Q: What does HSE06 on r2SCAN geometries give for a Ga atom (bonded to 4 O; 3.13 Å from the defect) at interstitial H (charge -1; as a hydroxyl; nearest metals In at 2.6 Å, In at 2.7 Å, In at 2.9 Å, Ga at 3.1 Å and In at 3.3 Å) in low-density amorphous structure of InGaZnO<sub>4</sub> at 5.53 grams per cubic centimetre (remark: such values missed their lab check; a learned potential made the glass; metals trap two of the electrons, and in HSE06 such forms are almost never as stable as charge +1)?
A: The ⁷¹Ga quadrupole coupling constant (C_Q) is 16.5 MHz.

Q: What does r²SCAN give for a Ga atom (bonded to 5 O; 2.84 Å from the defect) at interstitial H (charge -1; as a hydroxyl; nearest metals Ga at 2.4 Å, Ga at 2.4 Å, Ga at 2.5 Å, Ga at 2.8 Å and Ga at 3.2 Å) in amorphous Ga2O3 (remark: such values missed their lab check; a learned potential made the glass; metals trap two of the electrons, and in HSE06 such forms are almost never as stable as charge +1; includes a lasting rearrangement of the glass)?
A: The ⁷¹Ga quadrupole coupling constant (C_Q) is 13.2 MHz and the η (EFG) is 0.62.

Task: estimate the r²SCAN result for a Ga atom (bonded to 4 O; 3.46 Å from the defect) at an O vacancy (charge 0; the missing O was bonded to 1 In and 2 Ga; nearest metals Ga at 1.5 Å, In at 1.9 Å, Ga at 2.4 Å, Ga at 2.7 Å and Ga at 3.5 Å) in amorphous In-Ga oxide (In:Ga = 3:1) (remark: such values missed their lab check; a learned potential made the glass).
Answer: ⁷¹Ga quadrupole coupling constant (C_Q) -16.6 MHz and η (EFG) 0.55

Task: estimate the HSE06 on r2SCAN geometries result for a Ga atom (bonded to 5 O at 1.89 to 2.09 Å) in a-GaZnO (Ga:Zn = 5:1) (defect-free, melt-quenched sample 2) (remark: such values missed their lab check; a learned potential made the glass).
Answer: ⁷¹Ga quadrupole coupling constant (C_Q) -19.3 MHz

Task: estimate the LAK on r2SCAN geometries result for a Ga atom (bonded to 4 O; 3.06 Å from the defect) at interstitial H (charge -1; as a hydroxyl; nearest metals Ga at 2.4 Å, Zn at 2.4 Å, Ga at 2.7 Å, Ga at 2.8 Å and Ga at 2.8 Å) in a-GaZnO (Ga:Zn = 1:1) (remark: such values missed their lab check; a learned potential made the glass; metals trap two of the electrons, and in HSE06 such forms are almost never as stable as charge +1; includes a lasting rearrangement of the glass).
Answer: ⁷¹Ga quadrupole coupling constant (C_Q) 15.8 MHz

Q: What does HSE06 on r2SCAN geometries give for a Ga atom (bonded to 4 O; 3.25 Å from the defect) at an O vacancy (charge +2; the missing O was bonded to 2 In and 1 Ga; nearest metals Ga at 2.0 Å, Ga at 2.4 Å, In at 2.4 Å, In at 3.0 Å and Ga at 3.0 Å) in amorphous multicomponent oxide with In, Ga and Zn cations in a mole ratio of 1:3:2 (remark: such values missed their lab check; a learned potential made the glass; includes a lasting rearrangement of the glass)?
A: The ⁷¹Ga quadrupole coupling constant (C_Q) is 27.5 MHz.

Task: estimate the r²SCAN result for a Ga atom (bonded to 4 O; 2.94 Å from the defect) at an O vacancy (charge +2; the missing O was bonded to 2 In, 1 Ga and 1 Zn; nearest metals In at 2.3 Å, In at 2.3 Å, Zn at 2.5 Å, Ga at 2.9 Å and In at 3.3 Å) in amorphous multicomponent oxide with In, Ga and Zn cations in a mole ratio of 5:1:3 (remark: such values missed their lab check; a learned potential made the glass; the structure isn't a minimum in HSE06; includes a lasting rearrangement of the glass; the sign means little, as η is near 1).
Answer: ⁷¹Ga quadrupole coupling constant (C_Q) 21.9 MHz and η (EFG) 1

Q: What does LAK on r2SCAN geometries give for a Ga atom (bonded to 5 O; 3.61 Å from the defect) at interstitial H (charge -1; as H on metal; nearest metals Ga at 1.7 Å, In at 2.0 Å, Ga at 3.3 Å, In at 3.3 Å and In at 3.4 Å) in a-InGaO (In:Ga = 1:1) (remark: such values missed their lab check; a learned potential made the glass; usually not the lowest form at this charge)?
A: The ⁷¹Ga quadrupole coupling constant (C_Q) is 21.3 MHz.

Q: What does HSE06 on r2SCAN geometries give for a Ga atom (bonded to 5 O; 2.99 Å from the defect) at interstitial H (charge -1; as H on metal; nearest metals Ga at 1.6 Å, Zn at 1.7 Å, Ga at 2.5 Å, Ga at 3.0 Å and In at 3.0 Å) in amorphous In-Ga-Zn oxide (In:Ga:Zn = 2:3:1) (remark: such values missed their lab check; a learned potential made the glass; usually not the lowest form at this charge; includes a lasting rearrangement of the glass)?
A: The ⁷¹Ga quadrupole coupling constant (C_Q) is -9.2 MHz.

Task: estimate the LAK on r2SCAN geometries result for a Ga atom (bonded to 4 O at 1.87 to 1.98 Å) in amorphous multicomponent oxide with In, Ga and Zn cations in a mole ratio of 4:1:1 (defect-free, melt-quenched sample 1) (remark: such values missed their lab check; a learned potential made the glass).
Answer: ⁷¹Ga quadrupole coupling constant (C_Q) -27.5 MHz

Task: estimate the r²SCAN result for a Ga atom (bonded to 4 O; 3.05 Å from the defect) at interstitial H (charge -1; as a hydroxyl; nearest metals Ga at 2.5 Å, Ga at 2.6 Å, In at 2.8 Å, Ga at 3.1 Å and Ga at 3.1 Å) in amorphous multicomponent oxide with In, Ga and Zn cations in a mole ratio of 2:1:1 (remark: such values missed their lab check; a learned potential made the glass; it may ionize in a larger cell; metals trap two of the electrons, and in HSE06 such forms are almost never as stable as charge +1; includes a lasting rearrangement of the glass; the sign means little, as η is near 1).
Answer: ⁷¹Ga quadrupole coupling constant (C_Q) -10.7 MHz and η (EFG) 0.97

Q: What does HSE06 on r2SCAN geometries give for a Ga atom (bonded to 5 O at 1.84 to 2.10 Å) in amorphous multicomponent oxide with In, Ga and Zn cations in a mole ratio of 4:2:3 (defect-free, melt-quenched sample 1) (remark: such values missed their lab check; a learned potential made the glass; the sign means little, as η is near 1)?
A: The ⁷¹Ga quadrupole coupling constant (C_Q) is 8.6 MHz.

Q: What does r²SCAN give for a Ga atom (bonded to 4 O; 3.51 Å from the defect) at an O vacancy holding one H (charge -1; as H on metal; the missing O was bonded to 1 In, 1 Ga and 1 Zn; nearest metals Ga at 1.8 Å, Zn at 2.0 Å, In at 2.5 Å, Zn at 3.0 Å and Zn at 3.3 Å) in amorphous multicomponent oxide with In, Ga and Zn cations in a mole ratio of 2:1:2 (remark: such values missed their lab check; a learned potential made the glass; it may ionize in a larger cell; metals trap two of the electrons, and in HSE06 such forms are almost never as stable as charge +1; includes a lasting rearrangement of the glass)?
A: The ⁷¹Ga quadrupole coupling constant (C_Q) is -7.6 MHz and the η (EFG) is 0.65.

Q: What does HSE06 on r2SCAN geometries give for a Ga atom (bonded to 5 O at 1.81 to 2.22 Å) in amorphous In-Ga oxide (In:Ga = 1:5) (defect-free, quenched sample 2) (remark: such values missed their lab check; a learned potential made the glass)?
A: The ⁷¹Ga quadrupole coupling constant (C_Q) is 26.4 MHz.

Task: estimate the HSE06 on r2SCAN geometries result for a Ga atom (bonded to 5 O; 3.68 Å from the defect) at interstitial H (charge -1; as a hydroxyl; nearest metals Ga at 2.4 Å, Ga at 2.5 Å, In at 2.6 Å, Ga at 2.7 Å and In at 2.9 Å) in amorphous multicomponent oxide with In, Ga and Zn cations in a mole ratio of 1:4:1 (remark: such values missed their lab check; a learned potential made the glass; metals trap two of the electrons, and in HSE06 such forms are almost never as stable as charge +1; includes a lasting rearrangement of the glass).
Answer: ⁷¹Ga quadrupole coupling constant (C_Q) 11.9 MHz

Task: estimate the r2SCAN with semicore states result for a Ga atom (bonded to 5 O at 1.84 to 2.13 Å) in a-InGaO (In:Ga = 1:2) (defect-free, melt-quenched sample 1) (remark: such values missed their lab check; a learned potential made the glass).
Answer: ⁷¹Ga quadrupole coupling constant (C_Q) -17.2 MHz